1. NbCu3TeSe3 (R3m): r2SCAN (remark: signs depend on the cell's orientation) r33^ion 0.08 pm/V, r13^ion -0.08 pm/V, r51^ion -0.30 pm/V, r22^ion -0.07 pm/V
2. NbCu3Se3S (R3m): r2SCAN (remark: signs depend on the cell's orientation) r33^ion -0.13 pm/V, r22^ion 0.09 pm/V, r51^ion 0.03 pm/V, r13^ion 0.11 pm/V
3. sodium tetraphenylboron (I-42m): r2SCAN and r2SCAN+rVV10 (remark: signs depend on the cell's orientation) r63^ion 0.29 pm/V, r41^ion 0.17 pm/V
4. MgHgTe2 (I-42d): r2SCAN and r2SCAN+rVV10 (remark: signs depend on the cell's orientation) r63^ion -5.89 pm/V, r41^ion -2.65 pm/V
5. LBGO stillwellite (P31): r2SCAN (remark: signs depend on the cell's orientation) r33^ion 0.21 pm/V, r11^ion -0.16 pm/V, r22^ion -0.24 pm/V, r51^ion -0.15 pm/V, r41^ion -0.19 pm/V, r13^ion 0.09 pm/V
6. CdZnSe2 (Cm): r2SCAN and r2SCAN+rVV10 (remark: signs depend on the cell's orientation) r11^ion -0.49 pm/V, r42^ion 0.61 pm/V, r23^ion 0.29 pm/V, r31^ion 0.32 pm/V, r53^ion 0.23 pm/V, r33^ion -0.24 pm/V
7. Al5CuS8 (F-43m): r2SCAN (remark: signs depend on the cell's orientation) r41^ion 0.18 pm/V
8. Ga7BN8 (Cm): r2SCAN (remark: signs depend on the cell's orientation) r11^ion -1.07 pm/V, r42^ion -0.54 pm/V, r21^ion 0.66 pm/V, r62^ion 0.57 pm/V, r23^ion -0.41 pm/V, r31^ion 0.55 pm/V
9. AgSiBO4 (I-4): r2SCAN (remark: signs depend on the cell's orientation) r51^ion 0.52 pm/V, r13^ion 0.37 pm/V, r63^ion -0.08 pm/V, r41^ion -0.09 pm/V
10. ZnTiN2 (Pna21): r2SCAN (remark: signs depend on the cell's orientation) r33^ion 1.75 pm/V, r23^ion -1.53 pm/V, r42^ion -0.91 pm/V, r51^ion -1.08 pm/V, r13^ion -0.82 pm/V
11. TaZn2N3 (Cmc21): r2SCAN (remark: signs depend on the cell's orientation) r33^ion -1.12 pm/V, r42^ion 0.66 pm/V, r51^ion 0.42 pm/V, r23^ion 0.30 pm/V, r13^ion 0.00 pm/V
12. ZrLi2TeO6 (R3): r2SCAN (remark: signs depend on the cell's orientation) r33^ion 3.91 pm/V, r13^ion -2.34 pm/V, r22^ion -0.47 pm/V, r11^ion -0.34 pm/V, r41^ion -0.36 pm/V, r51^ion 0.30 pm/V